First-principles data

CF3CO adsorbed on Rh(111) with an I precoverage of 4.0 nm⁻², A = 1.01 nm² / rev-vdW-DF2 (remark: this method missed its lab check on clean surfaces) / energy of formation from H2O(g), CH4(g), HF(g) and H2(g) 3.78 eV / adsorption energy difference from the bare surface (positive if weaker) 0.16 eV
MIM capacitor with TiN(001) electrodes, amorphous HfO2 and amorphous SiO2 dielectrics and 1.7 added O per nm², O atom (bonded to 3 Hf at 2.02 to 2.12 Å; 4.2 Å into the amorphous HfO2 from the electrode's outer plane) in a stack / r2SCAN ΔSCF (remark: atoms' shifts narrowly missed their lab check; one small model of the interface; the oxide's binding energies are probably too high) / O 1s binding energy relative to the Fermi level, calibrated to one measured line 531.57 eV
Al-terminated C2/m CuAl(001) roughened by a half-monolayer strip of its own atoms between two straight steps, cut with its top layer 0.22 Å above the next (Al) layer, termination variant 1, steps about 12.0 Å apart, 97 Å² surface cell, cell with β = 125° / PBEsol + Boltzmann transport (remark: the same calculation in r2SCAN missed its lab check on pure metals; the bare face reconstructs in a wider cell) / 1 - p (0 for a specular surface) 0.723 / excess resistivity × film thickness per surface, thick-film limit, mean over current directions 16.76 μΩ cm nm / thick-film resistivity increase times thickness per surface for current along [010], parallel to the steps 7.56 μΩ cm nm / (ρ − ρ_bulk)·t per surface of a thick film (current along [100], ⊥ steps) 25.83 μΩ cm nm
initially bare monoclinic HfO2(-111), after adsorbing 10.7 HCl per nm², removal of one surface atom as H2O(g), 1.31 nm² cell / r2SCAN+rVV10 (remark: not checked against measurements; a rebuilt layer, which a real surface needn't reach; an upper bound) / energy of removal at the most favourable site found, using surface ligands where any are needed 0.94 eV
polar orthorhombic (Pca21) HfO2 with La on 6.25% of the cation sites, Sc on 6.25% of the cation sites and compensating vacancies on 3.12% of the O sites, stress-free, one quasi-random Hf28La2Sc2O62 cell, uniform polarization reversal with the polar and spacer layers swapping roles / r2SCAN+rVV10 / volume per cation site (TS) 33.68 Å^3 / calculated VBM–CBM gap (at the transition state) 4.25 eV
hexagonal Ru (space group P63/mmc), Mn on Ru's site at the I1 stacking fault on (0001) / r2SCAN / manganese Bader net charge at the nearest site to the fault plane 0.71 e / nearest-neighbor distance of Mn on the site nearest the fault plane 2.667 angstrom / Bader charge of Mn far from the fault 0.69 e / dNN(Mn) far from the fault 2.637 angstrom / ΔV_rel at a site remote from the fault plane -0.4 Å^3
gas-phase dissociative ionization e⁻ + SnMe(OH)2 → Sn(OH)2⁺ + CH3 + 2 e⁻ / r2SCAN-D4//ωB97X-D3(BJ) (remark: not checked against measurements) / minimum energy thermochemically required for the reaction at 0 K 10.01 eV
polar orthorhombic (Pca21) Hf0.5Zr0.5O2 with Ti on 3.12% of the cation sites, fully relaxed Zr16Hf15TiO64 supercell, one special quasi-random structure / r2SCAN (remark: not checked against measurements) / a 5.266 angstrom / b 5.041 angstrom / unit-cell edge c 5.072 angstrom
Sc(CH3)Cl2 adsorbed on the Al/Sc termination of Al3Sc(111) / r2SCAN+rVV10//rev-vdW-DF2 (remark: the same calculation in rev-vdW-DF2 missed its lab check) / formation energy relative to Sc(s), CH4(g), HCl(g) and H2(g) -4.96 eV
surface reaction Ni(CH2CHCH2)* + H* → Ni* + CH3CHCH2* on the Si-terminated NiSi2(111) surface / rev-vdW-DF2 (remark: this method missed its lab check; the saddle is only one stage's, and another may be higher; DFT didn't follow the whole path) / Ea relative to separately adsorbed reactants 2.05 eV
reaction CH2CHCHCH2* + O* → CH2CHCCH2* + OH* on the Ir(111) surface / harmonic transition-state theory on r2SCAN+rVV10//rev-vdW-DF2 (remark: the same calculation in rev-vdW-DF2 missed its lab check on barriers; a lower path, on which other bonds change too, may exist) / log₁₀(k1/s⁻¹), forward step, per site with θ = 1 for each adsorbed reactant, T = 200 °C -3.2 / log₁₀(k1/s⁻¹), forward step, per site with θ = 1 for each adsorbed reactant, T = 300 °C -0.4 / log₁₀(k1/s⁻¹), forward step, per site with θ = 1 for each adsorbed reactant, T = 400 °C 1.6 / log₁₀(k_−1/s⁻¹), reverse step, per site with θ = 1 for each reacting adsorbate, T = 300 °C -2.0
gaseous CoCl2(OH2), name: aquadichlorocobalt / binary-encounter-Bethe (BEB) theory on Hartree-Fock orbitals with an ωB97M-V threshold (remark: not checked against measurements; Hartree-Fock's electronic state may differ from DFT's) / ionization rate constant Kiz for Maxwellian electrons at Te = 2 eV 3e-16 m³/s / ionization rate constant Kiz for Maxwellian electrons at Te = 3 eV 2.5e-15 m³/s / ionization rate constant Kiz for Maxwellian electrons at Te = 5 eV 1.6e-14 m³/s / ionization rate constant Kiz for Maxwellian electrons at Te = 10 eV 8.3e-14 m³/s
clean Si0.75Ge0.25(001)-(2×1) surface, pseudomorphically strained to Si (−1.0% strain), reaction BH3(g) → BH2* + H* (dissociative adsorption) at the two atoms of one dimer (bare Ge and bare Ge), surface supercell of 2.36 nm² / rev-vdW-DF2//r2SCAN+rVV10 (remark: r2SCAN+rVV10 missed its lab check on barriers; one random arrangement of the alloy) / barrier height referenced to the adsorbed state 0.17 eV / ΔETS with reactants at infinite separation as reference -1.10 eV / reverse reaction barrier 0.10 eV
amorphous indium gallium zinc oxide with an atomic ratio of In:Ga:Zn = 1:1:4, In atom (with a share of the trapped electrons; neighbours O at 2.15, 2.17, 2.27, 2.36 and 2.53 Å; nearest metal In at 2.90 Å; 3.18 Å from the defect) at interstitial H (charge -1; as a hydroxyl; nearest metals Zn at 2.2 Å, Zn at 2.7 Å, In at 2.7 Å, Zn at 2.7 Å and Zn at 2.8 Å) / r2SCAN (remark: not checked against measurements; a learned potential made the glass; it may ionize in a larger cell; metals trap two of the electrons, and in HSE06 such forms are almost never as stable as charge +1; without the cell's charged background, about 0.2 eV higher per unit of positive charge; with the core hole its sign may differ) / initial-state ΔBE(In 1s) vs. the In mean in the defect-free film 0.13 eV / defect-induced initial-state shift in the In 1s binding energy of the same atom -0.01 eV
rhombohedral GaInO4Zn (space group R3m), Li_Ga, ordered host, 1×10²⁰ defects per cm³ in charge state -2, at 300 K, within the RTA, excluding free-carrier scattering / HSE06 (partly with r2SCAN force constants) + T-matrix and Boltzmann transport (remark: the same calculation in r2SCAN missed its lab check on dopants that give free carriers; the defect's scattering is probably a little low; the real, disordered material conducts heat much less well) / upper cutoff frequency for 50% of the cumulative phonon thermal conductivity 1.6 THz / phonon mean free path (MFP) at which cumulative κ reaches 50% of the total 190 nm
F at an interstitial site in a-Ga2O3, fluoride site at q = -1, F–Ga bond lengths 1.83 and 2.23 Å, Fermi level at the CBM, referenced to ½F2 / HSE06 (relaxed in HSE06) (remark: a learned potential made the glass; not checked against measurements; one site in one model) / energy of formation for charge state -1 -4.03 eV